Simulation summary

- tetragonal La2VIr4Si3 (P-4m2): DFT (r2SCAN) bulk modulus K 172 GPa
- Ca2Pt3As (R-3m): DFT (r2SCAN) volume 18.6 Å³/atom